DFT results

* hexagonal PbS (space group No. 194), (11-20) slab, 6.1 Å slab: GGA-PBEsol surface energy 0.58 J/m2
* Cu3Ge (space group P63/mmc), (10-10) surface, 13.6 Å film: PBEsol+D3(BJ) (remark: doubtful: it includes the strain energy of another functional's geometry) surface energy 2.06 J/m2
* Cu3Au-type TiPt3, Au incorporated on the Ti sublattice (AuTi), 1 of 8 replaced: MN15-L (remark: doubtful) density of states within about 0.4 eV of the Fermi level 0.395 states/eV per atom
* hexagonal SrPd2Ga (space group No. 194), (10-10) slab, 3.8 Å slab: HSE (remark: doubtful: it includes the strain energy of another functional's geometry) surface energy 1.18 J/m2
* AlF3 (space group Pm-3m), neutral Al interstitial, 64-atom cell, Al-rich: TM (remark: doubtful: it includes the strain energy of another functional's geometry) formation energy 6.74 eV
* Ta6Nb2CN3 (space group P2/m), neutral Ta-on-Nb antisite, 24-atom cell, from the pure elements: HSE (remark: doubtful: it includes the strain energy of another functional's geometry) formation energy -0.04 eV
* La3AuAg3 (space group Imm2), (100) surface, 5.6 Å film: vdW-DF-cx density of states within about 0.2 eV of the Fermi level 0.861 states/eV per atom
* Sc2HfTaC4 (space group P2/m), neutral Sc-on-Hf antisite, 32-atom cell: GGA-PBEsol density of states within about 0.4 eV of the Fermi level 0.356 states/eV per atom
* monoclinic Cs6Ag3AuI2 (space group No. 5): PBE0 calculated band gap 2.74 eV
* hexagonal Mg14GaSn (space group No. 187), neutral Mg-site vacancy (VMg) (next to 12 Mg), relative to the pure elements, supercell of 32 atoms: r2SCAN+rVV10 (remark: doubtful: it includes the strain energy of another functional's geometry) formation energy 1.01 eV
* orthorhombic Si2CGe (space group No. 26), Al incorporated on the Si sublattice (AlSi) (site 1 of 4), 1 of 16 replaced: GGA-PBEsol substitution energy -0.70 eV
* trigonal Zn3Se2Te (space group No. 156), Br incorporated on the Se sublattice (BrSe) (site 1 of 2), 1 of 8 replaced: GGA-PBEsol calculated widest gap near the Fermi level 0.387 eV, calculated gap between filled and empty levels 0.000 eV
* orthorhombic Ga5AlP5Sb (space group No. 25), Sn incorporated on the P sublattice (SnP) (site 2 of 5), 1 of 20 replaced: DD-RSH-CAM (remark: doubtful: the run may have ended in a false, metastable or unconverged electronic or spin state) calculated widest gap near the Fermi level 1.005 eV, net spin moment of the cell 0.000 μB, largest spin moment on one atom 0.037 μB
* CaBi (space group P4/mmm), (110) surface, 10.5 Å film: r²SCAN (remark: doubtful) density of states within about 0.2 eV of the Fermi level 0.288 states/eV per atom
* SnPt2O6, neutral Pt vacancy in a sheet, 27-atom cell: r²SCAN height between the outermost atoms 2.164 Å, mean outward shift of the defect site's first shell of neighbours 0.269 Å, largest shift of a host atom 0.408 Å
* monoclinic Sr2In2Al (space group No. 12), neutral Al self-interstitial (Al_i), 30-atom host supercell: r2SCAN+SOC density of states within about 0.4 eV of the Fermi level 0.432 states/eV per atom